Computed values

When monoclinic ordered Mg0.0625Zn0.9375O in Cm is calculated with B3LYP, the density ρ is 5.34 g/cm³ and the energy relative to competing phases is 1 meV/atom.